First-principles data

## unsupported (111) nanosheet comprising 5 cationic layers of orthorhombic Pbcn-HfO2, -1.5% biaxially strained bare slab, indexed to a 4.9 × 5.7 × 5.2 Å cell
r2SCAN+rVV10 results
remark: not checked against measurements; the film left that phase as it relaxed, and what it became depends on the search
mean bond length in cation plane 1 from each surface, averaged over both sides: 2.088 angstrom
mean bond length in cation plane 2 from each surface, averaged over both sides: 2.109 angstrom
mean bond length in cation plane 3 from each surface, averaged over both sides: 2.111 angstrom

## InGaZnO4 quenched into the amorphous state at 3 K ps⁻¹, Ga atom (bonded to 4 O; 3.46 Å from the defect) at an O vacancy (charge +2; the missing O was bonded to 2 In and 1 Zn; nearest metals In at 2.2 Å, Zn at 2.5 Å, Ga at 2.9 Å, In at 3.4 Å and Zn at 3.5 Å)
HSE06 on r2SCAN geometries results
remark: such values missed their lab check; a learned potential made the glass
⁷¹Ga quadrupolar coupling constant C_Q: -18.0 MHz

## amorphous phase of In-Ga-Zn-O with 2:1:2 cation stoichiometry, O atom (bonded to 1 In, 1 Ga and 1 Zn; 3.52 Å from the defect) at an O vacancy holding two H (charge +2; as one H on metal and a hydroxyl; the missing O was bonded to 2 In and 2 Zn; nearest metals In at 2.2 Å, In at 2.6 Å, Zn at 2.7 Å, Zn at 3.0 Å and In at 3.8 Å)
DFT-r2SCAN results
remark: such values missed their lab check; a learned potential made the glass; the structure isn't a minimum in HSE06
nuclear quadrupole coupling constant C_Q of ¹⁷O: 4.18 MHz
quadrupole asymmetry parameter η: 0.30

## the reaction Si2H6* → 2 SiH3* on Mo(110) precovered with 2.7 N(CH3)2 per nm², 1.12 nm² cell
rev-vdW-DF2 results
remark: this method missed its lab check on clean surfaces' barriers; only an estimate, as no saddle converged; a reactant or product has no intact minimum
reverse activation barrier from the separately adsorbed products: 4.28 eV
apparent activation energy relative to the gas-phase reactant: -0.25 eV

## dried a-SiO2 substrate with strained Si exposed at the surface and free OH at 1.4 groups/nm², reaction HfCl4 → HfCl3* + Cl* at a full inhibitor layer of butanethiol (bound by BuSH → C4H9S* + H*; 0.7 per nm²), in-plane cell area 1.45 nm², pressure of the gas 10 Pa
transition-state theory on r2SCAN+rVV10 results
remark: not checked against measurements; from a constrained structure, not a true saddle; one patch of a glass that a learned potential made; the slab has a lower form; with estimated vibrations
base-10 logarithm of the Arrhenius A factor for reaction from the adsorbed precursor state in s⁻¹ at 250 °C: 13.4
log10 of the rate constant from the adsorbed state in s⁻¹ at 250 °C: 12.0

## O_i in an a-HfO2 stack with TiN(001) electrodes on both sides, 1.9 Å from the outermost electrode layer at interface 2, areal density 8.6×10¹³ cm⁻²
LAK results
remark: one site in one model; the defect moves or rebonds away from this site; includes a wider rearrangement of the stack; only its sign was checked against measurements
ΔΦB,n (> 0 when the effective work function increases): 0.51 eV

## rhombohedral GeP3 in R-3m, r2SCAN-relaxed structure
r2SCAN + SOC + Boltzmann transport with a constant mean free path results
remark: the same calculation in r2SCAN missed its lab check
ordinary RH (B ∥ a, B → 0, 295 K): -2.19 ×10⁻¹⁰ m³/C
RH (ordinary, B → 0, B ∥ c, T = 295 K, negative if electron-like): -2.29 ×10⁻¹⁰ m³/C
orientationally averaged weak-field ordinary Hall coefficient at 295 K: -2.22 ×10⁻¹⁰ m³/C

## Si adatom overlayer on Al-terminated CuAl2(001) (θ phase), surface cell area 1.46 nm²
optB88-vdW//rev-vdW-DF2 results
remark: not checked against measurements
integral formation energy per adsorbate at 0.7 nm⁻², SiH4(g)/H2(g) references: -0.36 eV
integral formation energy per adsorbate at 2.7 nm⁻², SiH4(g)/H2(g) references: -0.26 eV
integral formation energy per adsorbate at 5.5 nm⁻², SiH4(g)/H2(g) references: -0.10 eV
integral formation energy per adsorbate at 8.2 nm⁻², SiH4(g)/H2(g) references: 0.04 eV
integral formation energy per adsorbate at 13.7 nm⁻², SiH4(g)/H2(g) references: 0.13 eV
integral formation energy per adsorbate at 19.2 nm⁻², SiH4(g)/H2(g) references: 0.30 eV

## the gas-phase ion-pair formation e⁻ + TeCl(NHMe) → Te(NHMe)⁺ + Cl⁻ + e⁻
ωB97M-V//ωB97X-D3(BJ) results
remark: not checked against measurements; a ground state's spin is unsure; spin-contaminated
minimum energy thermochemically required for the reaction at 0 K: 6.95 eV

## H12Si108 model of a-Si:H with 10% H, reaction Si-H + H2 → Si-H + H2 of one molecule with one Si-H bond, at one 1.5 Å bond picked for a low product, with the attacked Si bonded to 1 H and 3 Si, and the leaving H to 1 Si
rev-vdW-DF2 on r2SCAN+rVV10 geometries results
remark: the same calculation in r2SCAN+rVV10 missed its lab check on reaction energies; a learned potential made the glass; some cells of the glass have a lower form; an exchange, so it measures only a rearrangement of the glass; counted from a lower form of the glass
overall reaction energy from the separated molecule and glass to the reacted glass and gaseous by-product (negative if exothermic): 0.00 eV

## Cl-terminated Ge(110), reaction P(SiH3)3(g) + Cl* → P(SiH3)2* + SiH3Cl(g) (exchange with a surface group; the two bonds swap partners) at a surface Ge atom, 1.36 nm² surface cell
ωB97M-V//r2SCAN+rVV10 results
remark: not checked against measurements; includes a rearrangement after desorption; includes the strain of a crowded layer
desorption energy of the gas-phase product: -1.75 eV

## pristine Co(0001), ordered monolayer of the sulfonic acid C18H38O3S (R-SO3H → RSO3* + ½ H2, R = octadecyl)
BEEF-vdW on rev-vdW-DF2 geometries results
remark: not checked against measurements; a small difference, which magnifies errors
energy change per molecule added on taking the packing density from 3.17 to 3.81 per nm² (negative if energy is released): 0.4 eV
energy change per molecule added on taking the packing density from 3.81 to 4.76 per nm² (negative if energy is released): -2.8 eV

## bare Ru(0001), reaction Ru(C6H6)(chd) → Ru(chd)* + C6H6* (Ru(C6H6)(chd) = (benzene)(1,3-cyclohexadiene)ruthenium) at a full inhibitor layer of aniline (bound by aniline → C6H6N* + ½ H2; 1.9 per nm²), 1.57 nm² cell, gas at 10 Pa
transition-state theory on r2SCAN+rVV10 results
remark: not checked against measurements; from a constrained structure, not a true saddle; the inhibitors move aside, over an unknown barrier; the top may be a constrained point on the way into the layer; with estimated vibrations
base-10 logarithm of the Arrhenius A factor for reaction from the adsorbed precursor state in s⁻¹ at 250 °C: 12.9
log10 of the rate constant from the adsorbed state in s⁻¹ at 250 °C: 1.7

## Hf0.5Zr0.5O2:Ti (Pca2₁, Ti on 12.5% of cation sites), one Hf14Zr14Ti4O64 quasi-random supercell as a single-domain (001) film, equibiaxial strain of 0%, Voigt axes set with 1 on the long axis and 3 on the polarization vector counted from the fluorite structure
r2SCAN+rVV10 results
remark: not checked against measurements
elastic stiffness C44: 86 GPa
elastic stiffness C55: 78 GPa
elastic stiffness C66: 123 GPa

## silicon–bromine neutral-atom pair in isolation, lowest state found, E(AB) − E(A) − E(B)
scalar-relativistic ωB97M-V results
remark: not checked against measurements
interaction potential at an internuclear distance of 0.5 Å: 1007.5 eV
interaction potential at an internuclear distance of 0.6 Å: 571.6 eV
interaction potential at an internuclear distance of 0.7 Å: 334.4 eV
interaction potential at an internuclear distance of 0.8 Å: 208.7 eV
interaction potential at an internuclear distance of 0.9 Å: 137.0 eV
interaction potential at an internuclear distance of 1 Å: 92.31 eV

## the gas-phase dissociative ionization e⁻ + RuCl(CO) → RuCl + CO⁺ + 2 e⁻
ωB97M-V//ωB97X-D3(BJ) results
remark: not checked against measurements; a ground state's spin is unsure
minimum energy thermochemically required for the reaction at 0 K: 15.75 eV

## beta-Si3N4 in P63/m, As on N's site, on the N site with 3 Si neighbours at a mean 1.74 Å, net spin 0 μB at charge -2 and 1 μB at charge -3
DFT-HSE06 results
remark: it has rearranged away from the named sites; one charge is never the lowest (negative U)
E(2-/3-) - E_VBM: 5.21 eV
E_CBM - E(2-/3-): 0.56 eV

## HfO2:Al (Pca2₁, Al on 6.25% of cation sites, 1.56% of O sites vacant for charge balance), dopants filling adjacent (010) cation planes in turn, σ = 0, Hf30Al2O63 simulation cell, monodomain, direction 1 = longest axis, direction 3 = +P defined from the fluorite structure
r2SCAN+rVV10 results
piezoelectric tensor component e33 at fixed internal coordinates: 0.55 C/m2
ionic contribution to the piezoelectric coefficient e33: -2.17 C/m2
clamped-ion elastic modulus C33: 458 GPa

## aqueous-phase ligand exchange [Cu(H2O)4]⁺ + C5H7O2⁻ → [Cu(C5H7O2)(H2O)] + 3 H2O, ligand, in any protonation state: acetylacetonate
r2SCAN-D4/SMD//B3LYP-D4 with no outer waters results
remark: the same calculation in ωB97M-V/SMD missed its lab check; the method's mean absolute error on like measurements is 8.8 log units
log10 of the complex formation constant at 25 °C: 12.6

## a-Ta2O5 slab with 4.7 surface OH per nm², reaction Ru(tmm)(CO)3 → Ru(tmm)(CO)2* + CO (Ru(tmm)(CO)3 = tricarbonyl(trimethylenemethane)ruthenium) at a full inhibitor layer of butanethiol (bound by BuSH + OH* → C4H9S* + H2O; 3.1 per nm²), less one molecule per cell,, 1.27 nm² supercell
rev-vdW-DF2//r2SCAN+rVV10 results
remark: not checked against measurements; an unconfirmed saddle; one patch of a glass that a learned potential made; the slab has a lower form
transition-state level, with the zero of energy at the separated reactants: 1.28 eV
activation barrier from the adsorbed state: 2.17 eV
ΔETS = ETS(with inhibitor) − ETS(without inhibitor), best site on each surface: 0.39 eV

## zinc-blende GeSi in F-43m, Al on Ge's site
r2SCAN with HSE06 band edges results
remark: this method missed its lab check
max. stable charge state q: 0.00 e
lowest value of q among the stable charge states: -1 e

## layered hexagonal (held flat) Al0.75Sc0.25N with Ga on 16.7% of the cation sites, clamped to the wurtzite phase's (0001) plane at -3% biaxial strain, one quasi-random Al28Sc12Ga8N48 cell
r2SCAN+rVV10 results
CN_eff(Al): 3.2
average bond distance of Al to its bonded neighbors: 1.773 angstrom
CN_eff(Ga): 3.0
average bond distance of Ga to its bonded neighbors: 1.800 angstrom
CN_eff(Sc): 3.8
average bond distance of Sc to its bonded neighbors: 1.987 angstrom

## CH2CCH2 adsorbate on an ε-TaN(10-11) slab with N termination
optB88-vdW//rev-vdW-DF2 results
remark: the same calculation in rev-vdW-DF2 missed its lab check
Ead (negative = bound): -3.39 eV
reaction energy of formation from gaseous CH4 and gaseous H2: 1.25 eV

## α-Al2O3, H_i, spin magnetic moments of 0 and 1 μB in charge states +1 and 0, respectively
HISS results
remark: one charge is never the lowest (negative U); this method missed its lab check
E(1+/0) - E_VBM: 6.80 eV
E_CBM - E(1+/0): 2.65 eV